DFT results

PBEsol run on TiPtNi3Al5 (P1), neutral vacant nickel site (VNi) (next to 8 Al, 2 Ni and 2 Pt), 30-atom cell finished: DOS within ~0.4 eV of EF = 0.498 states/eV per atom
BEEF-vdW run on PuBi (Fm-3m), La substituting for Pu, 1 in 16 (remark: doubtful) finished: DOS within ~0.4 eV of EF = 3.105 states/eV per atom, spin polarization near EF = 46.10 %, total magnetization of the cell = 46.6 μ_B, maximum local spin moment = 5.346 μ_B